r²SCAN predicts that monoclinic Sr$_2$Ti$_4$O$_9$F$_2$ in C2/m, No. 12 has a single-crystal elastic constant C11 of 201 GPa, a single-crystal elastic constant C12 of 104 GPa, a single-crystal elastic constant C13 of 80.7 GPa, a single-crystal elastic constant C22 of 296 GPa, a single-crystal elastic constant C23 of 110 GPa and a single-crystal elastic constant C33 of 163 GPa. r²SCAN predicts that tetragonal Ca$_4$YPd$_5$ in P4/mmm, No. 123 has a product of resistivity and electron mean free path along the least favourable axis of 20.0 ×10⁻¹⁶ Ω m². HSE gives Am2ZrTiO6 in I4/m a theoretical minimum direct band gap of 0.59 eV. r2SCAN+rVV10 gives rhombohedral RbNa$_2$PuBr$_6$ in R3, No. 146 a volume of 33.6 Å³ per atom. r²SCAN gives tetragonal ScZn$_2$Si in P4/mmm, No. 123 a real part of the relative permittivity at 633 nm of 8.8 and an optical dielectric constant (imaginary part, 633 nm) of 30. r2SCAN+rVV10 gives triclinic C$_{18}$H$_{28}$CoN$_6$O$_{12}$ in P$\bar{1}$, No. 2 a theoretical band-gap energy of 1.94 eV. r²SCAN gives TlSe-type KInS2 in I4/mcm a ⟨V$_{Bader}$⟩(K) of 20.1 Å³, a ⟨V$_{Bader}$⟩(In) of 18.3 Å³ and a ⟨V$_{Bader}$⟩(S) of 32.0 Å³. r2SCAN+U predicts that monoclinic Li$_4$CoCrO$_6$ in C2, No. 5 has a magnetic moment at the Co site of 1.04 μB and a magnetic moment at the Cr site of 1.64 μB. r2SCAN+rVV10 gives C16H13NO2 in P-1 an E above hull of 228 meV atom⁻¹, an atomization energy per atom of 5.21 eV per atom and a volumetric mass density of 1.45 g cm⁻³. HSE predicts that fibrous red P in P-1 has a theoretical band-gap energy of 2.34 eV. As measured, P (bulk phosphorene (black phosphorus)) has a band gap of 0.3 eV (298 K, bulk). r2SCAN+rVV10 gives K2HgSnSe4 in I-42m a n(K 3p) per atom summed over filled states of 6.0, an occupied K 3p band center relative to the valence band maximum of -13.23 eV, a n(Hg 5d) per atom summed over filled states of 10, an occupied Hg 5d band center relative to the valence band maximum of -5.97 eV, a n(Sn 5s) per atom summed over filled states of 1.3 and an occupied Sn 5s band center relative to the valence band maximum of -7.52 eV. r²SCAN gives tetragonal Sm$_2$Fe$_3$Si$_5$ in P4/mnc, No. 128 a volume of 15.2 Å³ per atom.